Simulation summary

Crystal; Case; Theory; Remark; Bader charge of O (with the core hole, counting its charge) [e]; Adsorbate's gain of Bader electrons with the core hole (which overstates the charge transfer)
hydroxylated monoclinic HfO₂ (1̄11) facet with 2.3 terminal OH and 2.3 μ-OH groups per nm²; "O atom (in C4FeO4; bonded to C, and to Hf of the surface; one of 2 alike) of the adsorbed product of the step Fe(CO)5 → Fe(CO)4* + CO, surface coverage 0.76 nm⁻²"; r2SCAN on r2SCAN+rVV10 geometries; "the product may have lower forms; less sure, as electrons probably drifted into a level that the hole pulls down"; -0.74; 0.17